First-principles data

Cu6 Ni1 Sc2 in #12, (001)-oriented surface, 11.2 Å film
functional: DFT (r2SCAN)
surface energy: 1.4 J/m2

Cr2 Mn1 O8 in #147
functional: rVV10
volume: 13 Å³/atom

C1 Rh1 V2 in #194, (11-20)-oriented surface, 5.7 Å film
functional: DFT (LDA)
remark: doubtful: it includes the strain energy of another functional's geometry
surface energy: 3.5 J/m2

dinickel orthosilicate (Ni2SiO4) in #227, substitutional Cr impurity at the Ni site (CrNi), 1 in 16
functional: r2SCAN+rVV10
net spin moment of the cell: 32 μB
largest spin moment on one atom: 2.546 μB

geikielite (MgTiO3) in R-3, Ag substituting for Ti, 1 in 8
functional: LC-ωPBE
remark: doubtful: the run may have ended in a false, metastable or unconverged electronic or spin state
computed widest gap near the Fermi level: 2.856 eV
computed gap between filled and empty levels: 0.000 eV
measured: undoped MgTiO3 (R-3): band gap 3.7 eV (298 K)

K1 S2 Sc1 in #166
functional: hybrid DFT (HSE06)
formation energy: -2.0 eV/atom

CaSb2F12, neutral F vacancy (site 5 of 6) in a sheet, 30-atom cell, from the pure elements
functional: hybrid DFT (HSE06)
remark: doubtful: it includes the strain energy of another functional's geometry
formation energy: 3.7 eV

Hf1 Ir2 Y1 in #123, (110)-oriented surface, 9.1 Å film
functional: hybrid DFT (HSE06)
density of states within about 0.2 eV of the Fermi level: 0.376 states/eV per atom